Simulation summary

| compound | symmetry | system | functional | remark | result |
|---|---|---|---|---|---|
| B2H6 on 4H-polytype SiC(0001) whose top Si atoms each carry one H | - | molecular adsorption, coverage 1.02 nm⁻² | r²SCAN+rVV10 | - | net charge of the adsorbed species by Bader partitioning -0.01 e; vacuum-level change caused by the adsorbate 0.00 eV |
| N vacancy with added O near the interface of SiO2 on the polar faces of GaN | - | depth 1.3 Å in the GaN, Ga-polar (0001) face against SiO2, interface 1 | HSE06 hybrid DFT | one site in one model; this method missed its lab check | +1/0 trap level above the GaN valence band edge 2.81 eV; 0/-1 trap level above the GaN valence band edge 3.02 eV |
| bare Ru(0001) | - | reaction Hf(NEtMe)4 → C12H31HfN4* + H* (by C-H scission; Hf(NEtMe)4 = tetrakis(ethylmethylamido)hafnium) at a full inhibitor layer of trimethoxy(propyl)silane (bound by Si(nPr)(OMe)3 → SiC6H15O3* + ½ H2; 1.9 per nm²), 1.57 nm² cell, gas at 10 Pa | transition-state theory on rev-vdW-DF2//r²SCAN+rVV10 | not checked against measurements; an unconfirmed saddle; assumes that the H is carried off; the inhibitors move aside, over an unknown barrier; with estimated vibrations | common logarithm of the net per-site reaction rate in s⁻¹ at 150 °C, competition from other reactions ignored -11.4; common logarithm of the net per-site reaction rate in s⁻¹ at 250 °C, competition from other reactions ignored -10.6; common logarithm of the net per-site reaction rate in s⁻¹ at 350 °C, competition from other reactions ignored -10.0 |
| amorphous Al2O3 with a surface OH density of 7.2 nm⁻² | - | Si atom (bonded to 2 H, and to O of the surface) of intact adsorbed SiH2, 0.90 nm⁻² coverage | HSE06 ΔSCF on r²SCAN+rVV10 geometries | not checked against measurements; one small patch, and a learned potential made the glass; the surface is metastable, as it has a lower form; at best metastable, as a reacted form is lower; a bond of the surface opens | ΔE_B(Si 2p3/2) relative to Si bound to 2 H in SiH2(g) -3.14 eV |
| a-InGaZnO4 (cooling rate 270 K/ps) | - | O atom (bonded to 3 In; to 4 In without the defect; 3.50 Å from the defect) at interstitial H (charge -1; as H on metal; nearest metals Zn at 1.7 Å, In at 1.8 Å, Ga at 2.5 Å, Zn at 3.3 Å and Zn at 3.3 Å) | r2SCAN meta-GGA | not checked against measurements; a learned potential made the glass; usually not the lowest form at this charge; without the cell's charged background, about 0.2 eV higher per unit of positive charge; with the core hole its sign may differ | O 1s binding energy shift in the initial-state approximation, relative to the O mean in the pristine film -0.20 eV; O 1s binding energy shift without final-state effects, relative to the same atom in the absence of the defect -0.03 eV |
| gaseous W(OMe)2 | - | name: dimethoxotungsten | ωB97M-V//ωB97X-D3(BJ) | not checked against measurements; the ion is at best metastable | vertical detachment energy of the anion 0.84 eV |
| gaseous InMe2(Me-amd) | - | name: (N,N'-dimethylacetamidinato)dimethylindium | r²SCAN-D4//ωB97X-D3(BJ) | not checked against measurements; the ion is at best metastable | adiabatic EA with rearrangement of the anion -0.26 eV; anion VDE (rearranged anion structure) 1.79 eV |
| AlN(10-10) surface with one NH2 bonded to each topmost Al atom and one H to each topmost N atom | - | reaction N-AlMeCl* + H → N-AlCl(CH2)* + H2 (hydrogen abstraction by a radical; following N-H* + AlMe2Cl → N-AlMeCl* + CH4; the grafted Al is bonded to one N and one NH2 of the surface), simulation cell of area 0.93 nm² | r²SCAN+rVV10 | no other adsorption site was searched | zero-point energy correction to the adsorption energy before reaction 0.07 eV |
| amorphous In-Zn oxide (In:Zn = 1:3) | - | O atom (bonded to 4 Zn; 2.91 Å from the defect) at interstitial H (charge +1; as a hydroxyl; nearest metals Zn at 2.5 Å, Zn at 2.5 Å, Zn at 2.5 Å, Zn at 2.6 Å and Zn at 2.7 Å) | LAK on r²SCAN geometries | such values missed their lab check; a learned potential made the glass | ¹⁷O NMR quadrupolar coupling parameter C_Q -3.07 MHz |
| bare rutile-phase TiO2(110) slab | - | etch step CH2F2(g) → CH2F (on 1 O and 1 Ti) + F (on 1 Ti) (CH2F2 breaking its C-F bond), cell area 1.15 nm² | ωB97M-V//r²SCAN+rVV10 | not checked against measurements; sensitive to the slab's thickness | adsorption energy before reaction (negative if bound) -0.81 eV; reaction energy relative to the separated reactants -2.04 eV |
| Ni2Al3 | P-3m1 | 0.2 at.% excess Ni | RPBE + dilute-defect thermodynamics | the same calculation in r2SCAN missed its lab check on diffusion in compounds | in-plane (⟂ c) effective diffusion activation energy at 300 °C, Al vacancy mechanism, including formation and migration terms 2.86 eV; in-plane (⟂ c) effective diffusion activation energy at 300 °C, Ni vacancy mechanism, including formation and migration terms 3.44 eV; Q_eff (E_f + E_m) for diffusion via Ni interstitials, ⊥ c, 300 °C 2.30 eV |
| rhombohedral K4Au7Ge2 | R-3m | geometry optimized at the r²SCAN level | PBEsol + Boltzmann transport with a constant mean free path | not checked against measurements | orbital MR (B ⊥ I, Bλ = 100 T nm, three-axis average) 2.2 %; orbital MR (B ⊥ I, Bλ = 1000 T nm, three-axis average) 49 %; relative resistivity change from orbital motion in a longitudinal magnetic field, averaged over three axes at Bℓ = 100 T nm 1.3 %; relative resistivity change from orbital motion in a longitudinal magnetic field, averaged over three axes at Bℓ = 1000 T nm 34 % |
| (101) surface of α-cristobalite SiO2 with a single-silanol density of 4.9 nm⁻² | - | C atom (in C4H12NOSi; bonded to 3 H and O) of the adsorbed product of the step O-SiMe2(NMe2)* + N2O → O-SiMe(NMe2)(OMe)* + N2 (earlier: SiMe2(NMe2)2 binds at O-H and loses NMe2 as HNMe2), 0.61 nm⁻² coverage | r²SCAN on r²SCAN+rVV10 geometries | the product may have lower forms | atoms-in-molecules (AIM) charge on C in the ground state 0.47 e; C Bader charge (core-hole state, incl. hole charge) -0.57 e; adsorbate's uptake of Bader electrons in response to core ionisation (overstates the charge transfer) 0.07 |
| chd adsorbed on Rh(111) precovered with 1.9 acac per nm² | - | 1.57 nm² cell, acac: acetylacetonate, chd: 1,3-cyclohexadiene | rev-vdW-DF2 | this method missed its lab check on clean surfaces; the clean surface's cell may differ in width | adsorption energy difference from the bare surface (positive if weaker) 0.36 eV |
| diamond-cubic germanium | - | Li_Ge center, charge state -1, 2 unpaired electrons | r2SCAN meta-GGA | rough, as its electronic state depends on the k-points; rough, as an atom is too loosely held to be harmonic | k_stretch(Li–Ge) for the nearest Ge 4.5 eV/Å²; bond-stretching force constant between lithium and each of its 2nd to 4th closest germanium atoms 3.0 eV/Å² |
| InGaZnO4:Ti (R3m, 11.1% substitution on the Ga site, [Ti] = 1.4×10²¹ cm⁻³) | - | ordered uncharged dopants in a crystal with separate gallium and zinc layers, r2SCAN-optimized lattice of the undoped material, spin-orbit effects ignored | r2SCAN meta-GGA | the same calculation in HSE06 missed its lab check | theoretical E_g(doped) − E_g(undoped), taken between host-like band edges 0.146 eV |